Calculated properties

parallel-stacked SnS2 (top)/HfS2 (bottom) bilayer in the AbC BcA configuration, atomic planes listed from the bottom, A/B/C for anions, layers strained to share one in-plane unit cell | rev-vdW-DF2 with spin-orbit coupling (remark: not checked against measurements) | calculated E_gap: 1.04 eV
5-layer stack of WSe2 in AbA BcB CaC BcB CaC stacking, anion positions in capital letters, lowest atomic plane first | r²SCAN+rVV10 (remark: not checked against measurements) | calculated E_gap: 1.25 eV
HfO2 in the tetragonal P42/nmc phase with 6.25% lanthanum and 6.25% tantalum substitution on the cation sublattice, -2% biaxial strain relative to the polar phase's (001) plane, lowest-energy orientation for this phase, one Hf28La2Ta2O64 SQS cell | LDA (remark: not checked against measurements; the tetragonal cell is distorted, and is tetragonal only on average) | calculated E_gap (counting any defect levels): 3.90 eV
180° polarization domain wall on (10-10) in wurtzite-structure BeO, zigzag IDB* | r²SCAN+rVV10 (remark: not checked against measurements; small changes of the gap are unreliable) | calculated E_gap (of a single domain, on the supercell's k-mesh): 8.54 eV | calculated E_gap (with the walls, on the supercell's k-mesh): 8.45 eV | valence band maximum relative to that of a single domain: 0.07 eV | conduction band minimum relative to that of a single domain: -0.03 eV
SnS-type SnTe monolayer, ε_zigzag = +4%, armchair axis fixed, relaxed from a polar configuration | r²SCAN+rVV10 (remark: not checked against measurements; another form is lower than the polar one) | calculated E_gap: 1.05 eV
polar orthorhombic (Pca21) ZrO2 with Co on 3.12% of the cation sites and compensating vacancies on 1.56% of the O sites, stress-free, one quasi-random Zr31CoO63 cell, lowest unconstrained path found for polarization reversal in 32 formula units | HSE06 on r²SCAN+rVV10 geometries | calculated E_gap (at the transition state): 4.60 eV
polar orthorhombic (Pca21) ZrO2 with Sr on 3.12% of the cation sites and compensating vacancies on 1.56% of the O sites, (111) film at +2% biaxial strain, one quasi-random Zr31SrO63 cell, uniform polarization reversal with the polar and spacer layers swapping roles | HSE06 on r²SCAN+rVV10 geometries | calculated E_gap (at the transition state): 5.28 eV
layered hexagonal (held flat) Al0.83Sc0.17N with O on 12.5% of the anion sites and compensating vacancies on 4.17% of the cation sites, stress-free, one quasi-random Al38Sc8N42O6 cell | HSE06 on r²SCAN+rVV10 geometries (remark: this method missed its lab check) | calculated E_gap (counting any defect levels): 3.87 eV
perovskite (SrTiO3)_8 containing 4 substitutional Ba at Sr positions, one quasi-random cell, (001) film clamped to the lattice of LaNiO3, space group P42mc | PBEsol (remark: not checked against measurements; functionals give different forms of the perovskite cell; for one orientation of the dopants) | calculated E_gap: 1.97 eV
polar orthorhombic (Pca21) ZrO2 with Ge on 6.25% of the cation sites, (111) film at +2% biaxial strain, one quasi-random Zr30Ge2O64 cell, lowest unconstrained path found for polarization reversal in 32 formula units | HSE06 on r²SCAN+rVV10 geometries (remark: the polar phase is strongly distorted) | calculated E_gap (at the transition state): 5.53 eV
Y/W co-substituted anatase TiO2 with 2 Y and 1 W on the Ti sublattice per 8 f.u., relaxed to zero stress, lowest-energy configuration sampled, SG P1 | DD-PBE0 on r²SCAN+rVV10 geometries (remark: not checked against measurements; the anatase cell is partly reconstructed) | calculated E_gap: 4.11 eV
Ga/Ta co-substituted anatase TiO2 with 1 Ga and 1 Ta on the Ti sublattice per 16 f.u., lowest-energy config. found, stress = 0, s.g. Pmm2 | HSE06 on r²SCAN+rVV10 geometries (remark: not checked against measurements) | calculated E_gap: 3.76 eV
perovskite SrHfO3 with 1 Ca for Hf and 1 O vacancy in 8 formula units, lowest arrangement found, stress-free, space group P1 | DD-PBE0 on r²SCAN+rVV10 geometries (remark: not checked against measurements) | calculated E_gap: 4.74 eV
rs-MgO (16-f.u. supercell, 4 Mg replaced with Be), one quasi-random supercell, (001)-oriented film, -2% epitaxial strain, P1 symmetry | HSE06 on r²SCAN+rVV10 geometries (remark: not checked against measurements) | calculated E_gap: 6.65 eV
polar Pca2₁ phase of Hf0.5Zr0.5O2 with 6.25 cat.% Sc and compensating vacancies on 1.56% of O sites, film orientation (111), biaxial strain +3%, one Hf15Zr15Sc2O63 SQS, switching path: uniform, via tetragonal | HSE06 on r²SCAN+rVV10 geometries | calculated E_gap (at the transition state): 5.29 eV
yttrium-doped wurtzite AlN (33.3% of cation sites), film orientation (0001), 0% biaxial strain, Al32Y16N48 simulation cell, one quasi-random structure | HSE06 on r²SCAN+rVV10 geometries (remark: this method missed its lab check) | calculated E_gap (counting any defect levels): 3.91 eV